Formula; Symmetry; Case; Theory; Remark; Result
the first intermediate in the aqueous cleavage of the Si-O bond of Si(OH)3-OAs(OH)2 (a cluster model of arsenic-doped oxide) by HF with HCl; -; "3 further explicit waters, etchant at 1 mol/L, its parts already together, associative path; at this point: adduct"; ωB97M-V/SMD//B3LYP-D4; -; "WBI(Si–O_leaving) 0.67; charge of the central Si in Knizia's intrinsic atomic orbital scheme 1.91 e; intrinsic atomic orbital (IAO) charge of the departing oxygen -0.95 e; Si-F Wiberg bond order (new bond) 0.52"
Al₃Pd₂; P3̄m1; free-standing 0.44 nm diameter [0001] nanowire, 5 atoms per repeat, as Al3Pd2; DFT-r2SCAN; -; "average relaxation-induced bond strain with respect to the ideal as-cut geometry -3.3 %; max. NW cross-sectional width (nucleus to nucleus) 2.6 Å"
amorphous Si3N4 with 4.3 NH2 and 4.3 NH per nm²; -; band of the antisymmetric N-H stretch of hydrogen-bonded NH2 bonded to Si (one mode per cell) at the reacting site before the step N-H* + Hf(NMe2)4 → N-Hf(NMe2)3* + HNMe2, 1.2 nm² cell; r²SCAN+rVV10; "such values missed their lab check in r2SCAN+rVV10; one small patch, and a learned potential made the glass"; "vibrational frequency in the harmonic approximation 3643 cm-1; harmonic frequency with H replaced by D 2690 cm-1"
a-SiO₂/a-InGaZnO₄ stack; -; "O atom (bonded to 3 Si at 1.74 to 1.77 Å; 4.5 Å from the defect's centre; 5.7 Å into the amorphous SiO2 from the interface) at an O vacancy (charge +2; 3.2 Å into the amorphous SiO2 from the interface) in a stack"; PBEsol ΔSCF on HSE06 geometries; "atoms' shifts narrowly missed their lab check; one small model of the interface; includes a wider rearrangement of the stack; atoms move off their sites; not converged with the cell's size"; "E_B(O 1s, with defect) − E_B(O 1s, same atom without defect) 3.06 eV; contribution of initial-state effects to the oxygen 1s XPS shift compared with the same atom without the defect 3.35 eV"
OH-terminated GaN(0001) with H₂O replacing OH on one in four of the top Ga atoms; -; "F atom (in C5HF6O2, which has no bond to the surface; bonded to C; one of 6 alike) of reacted hexafluoroacetylacetone (enol) (split into C5HF6O2 (with no bond to the surface) and H (on O)), coverage 0.95 per nm²"; HSE06 ΔSCF on r²SCAN+rVV10 geometries; "not checked against measurements; the slab has an unscreened polarization field; the surface is metastable, as it has a lower form; other products may be lower"; core-level F 1s binding-energy shift relative to F bonded to C in gaseous Hhfac, a mean over 6 such atoms -1.58 eV
In diffusion along the coincident-site Rh(111)/SiO₂(0001) heterointerface (O-terminated α-quartz SiO₂); -; matched at 13:4 surface cells, rotated by 13.9°, SiO2 strained by -1.5% and -1.5%; DFT-PBEsol; "the same calculation in r2SCAN missed its lab check; an idealized interface; metastable, as the host can rebuild around the defect; may depend on the cell's width"; "In interstitial/interstitialcy migration energy, [1̄01] direction 1.49 eV; In interstitial/interstitialcy migration energy, [12̄1] direction 1.49 eV"
monoclinic ZrO2; P21/c; C on O's site next to Nb on Zr's site, charge 0, spin 1/2, on the O site with 4 Zr at a mean 2.21 Å, about C1 symmetry, nucleus: O with 3 Zr at 2.14 to 2.27 Å and 1 Nb at 2.33 Å, 2.63 Å from the atom with the most spin; DFT-HSE06; this charge is never the stable one; "¹⁷O hyperfine coupling (A_xx + A_yy + A_zz)/3 -15.7 MHz; electron–nuclear dipolar coupling constant T for ¹⁷O (A∥ = A_iso + 2T) -4.69 MHz; ¹⁷O NQCC -1.54 MHz; electric field gradient asymmetry parameter 0.38; net spin within the atom's Voronoi cell 0.030 electrons; spin-up minus spin-down s occupation in the atom's PAW sphere 0.002 electrons"
sandwich of non-crystalline Al₂O₃ between TiN(001) slabs (oxygen content raised by 5.2 atoms per nm²); -; "Al atom (bonded to 4 O at 1.70 to 1.79 Å; bonded to the added O; 2.8 Å into the amorphous Al2O3 from the electrode's outer plane) at interstitial O (1.7 Å into the amorphous Al2O3 from the electrode's outer plane) in a stack"; DFT-r2SCAN; "one small model of the interface; the stack has a lower, rebuilt form; includes a wider rearrangement of the stack; atoms move off their sites"; "Bader partial charge q of aluminum (ground state) 2.57 e; on-site electron population difference, core-hole state minus ground state, in bands within ~1 eV of E_F 0.00"
cubic La2O3; Ia-3; Hf on La's site, on the 8a site with 6 O neighbours at a mean 2.45 Å, in the growth that favours it most, with chemical potentials relative to the elements of -0.01 eV for Hf and -0.21 eV for La; r²SCAN with HSE06 band edges; "a lower state may be missing; not checked against measurements"; "formation energy at the VBM for charge state +1 -3.45 eV; midgap formation energy -0.99 eV"
nitrided SiO₂ on the (0001) and (000-1) faces of 4H-SiC; -; "Si atom (bonded to 3 O at 1.62 to 1.64 Å and 1 C at 1.96 Å; 1.0 Å from the defect's centre; 1.4 Å into the amorphous SiO2 from the interface at the C face (000-1) of 4H-SiC) at an O vacancy (charge 0; 0.6 Å into the amorphous SiO2 from the interface at the C face (000-1) of 4H-SiC) in a stack"; PBEsol ΔSCF on HSE06 geometries; "atoms' shifts narrowly missed their lab check; one small model of the interface; a lower structure may be missing; the frozen core made Si's shifts 12% too large in test molecules"; "E_B(Si 2p, with defect) − E_B(Si 2p, same atom without defect) -0.04 eV; contribution of initial-state effects to the silicon 2p XPS shift compared with the same atom without the defect 0.35 eV; contribution of final-state screening to the silicon 2p XPS shift compared with the same atom without the defect -0.39 eV"
the reaction CH3OH* → CH3O* + H* on Rh(111) precovered with 11.9 O per nm²; -; 1.01 nm² cell; harmonic transition-state theory on rev-vdW-DF2; this method missed its lab check on clean surfaces' barriers; "log10(k_1/s⁻¹), forward step, T = 200 °C -0.1; log10(k_1/s⁻¹), forward step, T = 300 °C 2.2; log10(k_1/s⁻¹), forward step, T = 400 °C 3.8; log10 of the reverse rate constant in s⁻¹ at 300 °C, per site at unit coverages 11.2; log10 of the unblocked reaction probability per gas-surface encounter at 300 °C (no blocking by the layer) -8.3"
I-adsorbed Nb(110) (θ = 13.0 I/nm², initially adsorbate-free surface); -; 0.92 nm² cell; r²SCAN+rVV10; a rebuilt layer, which a real surface needn't reach; number of broken back bonds per cell 14